Q: What does MACE-MPA-0 (machine-learned potential) give for Ag substituting for Ni in Pt₇Ni intermetallic [Fm3̄m] (substituted fraction x = 1/4)?
A: The substitutional energy is 0.2 eV.

Task: estimate the PBEsol result for the (010) surface of NbW₄Mo intermetallic [Amm2] (thickness t = 7.9 Å).
Answer: WF 4.2 eV

Task: estimate the TASK result for the potassium tantalum oxide KTaO₃ [Pm3̄m].
Answer: calculated widest gap in the density of states around E_F 3.186 eV and calculated highest occupied to lowest unoccupied eigenvalue gap 3.186 eV
Experiment gives it a band gap of 3.5 eV (perovskite).

Task: estimate the PBEsol result for the lanthanum aluminum oxide La₃AlO [Pm3̄m].
Answer: B_0 74 GPa

Q: What does MACE-MPA-0 (machine-learned potential) give for the strontium indium gallium oxide Sr₂InGa₃O₈ [R3̄m]?
A: The ΔH_f is -2.2 eV atom⁻¹.

Task: estimate the LDA result for TiCs₂Br₅I(100) surface [I4mm] (thickness t = 11.5 Å).
Answer: ionization potential 6.3 eV

Task: estimate the r2SCAN result for the (010) surface of sodium zirconium selenide Na₂ZrSe₃ [C2/m] (thickness t = 17.9 Å).
Answer: calculated minimum vertical band gap 1.352 eV

Task: estimate the HSE06 result for a (100) film of CaAu2In2 (about 9 Å thick (on the ordered crystal's own axes), with Sn for the outermost In).
Answer: WF 4.1 eV

Task: estimate the PET-OMat-S (machine-learned potential) result for CoNi₂Au₆Ga₆ intermetallic [R3].
Answer: G_VRH 14.68 GPa, VRH Young's modulus 42.04 GPa, largest normal-mode wavenumber at the simulation cell's Brillouin-zone center 217.6 cm-1, mixing energy relative to CoAu₂Ga₂ and NiAu₂Ga₂ in the P3m1 structure -0.846 meV per atom, polycrystalline Poisson's ratio ν (Hill average) 0.432 and longitudinal wave velocity of the polycrystalline aggregate 3.275 km s⁻¹

Task: estimate the HSE06 result for Sb substituting for Te in Sc₂Se₂Te [Immm] (substituted fraction x = 1/9).
Answer: substitutional energy 1.8 eV

Q: What does SevenNet-0 (machine-learned potential) give for neutral antisite W on the Mo sublattice in tungsten titanium molybdenum sulfide WTiMo₂S₈ [Imm2] (24-atom supercell, elemental reference states) (remark: doubtful: it includes the strain energy of another functional's geometry)?
A: The formation energy E_f is 0.2 eV.

Task: estimate the PBEsol result for Mg2Pd3Sn3 [P63/mcm].
Answer: density of states within about 0.4 eV of the Fermi energy 0.344 states/eV per atom

Task: estimate the LDA result for a neutral missing Sn atom (11-fold site) in Mg₂Pd₃Sn₂ intermetallic [R3m] (28 atoms per supercell).
Answer: density of states within about 0.4 eV of the Fermi energy 0.339 states/eV per atom

Q: What does MACE-MPA-0 (machine-learned potential) give for Tl substituting for Al (12-fold site) in ScMn₄Al₈ intermetallic [C2/m] (substituted fraction x = 1/16)?
A: The substitutional energy is 2.0 eV.

Q: What does LDA give for Te substituting for S (site 2 of 3) in MnCu₂SiS₄ [Pmn2₁] (substituted fraction x = 1/16) (remark: doubtful: it includes the strain energy of another functional's geometry)?
A: The substitutional energy is 1.8 eV.

Task: estimate the HSE03 result for the (110) surface of Ti₂VFe intermetallic [P4/mmm] (thickness t = 8.3 Å).
Answer: calculated band gap 0.0 eV

Task: estimate the r2SCAN+D3(BJ) result for a 2D form of ordered W₀.₇₅Mo₀.₂₅S₂ [Pm] (1 layer thick) (remark: doubtful).
Answer: hole eff. mass (directional harmonic avg.) 0.429 m0

Q: What does PBEsol give for the (110) surface of V₂MoPd intermetallic [P4/mmm] (thickness t = 8.7 Å)?
A: The WF is 4.7 eV.

Q: What does SCAN give for lithium niobate-type ZnGeO₃?
A: The hole eff. mass (directional harmonic avg.) is 2.470 m0.

Task: estimate the SevenNet-l3i5 (machine-learned potential) result for Np4S3O [Pm-3m].
Answer: mean atomic volume 20 Å3/atom

Task: estimate the HSE06 result for the (001) surface of ScW intermetallic [P4/nmm] (thickness t = 22.5 Å).
Answer: density of states within about 0.2 eV of the Fermi energy 0.581 states/eV per atom

Task: estimate the PET-OMat-S (machine-learned potential) result for the (110) surface of mercury antimonide HgSb₂ [I4₁/amd] (thickness t = 4.1 Å).
Answer: E_surf 0.0 J m⁻²

Q: What does r2SCAN+D3(BJ) give for a neutral Ga-on-As antisite (site 4 of 4) in In3Ga2PAs4 [Cm] (30-atom cell, from the pure elements) (remark: doubtful)?
A: The formation energy E_f is 2.2 eV.

Task: estimate the PBEsol result for the (110) surface of zirconium lead oxide ZrPbO₄ [I4₁md] (thickness t = 9.8 Å).
Answer: E_surf 1.0 J m⁻²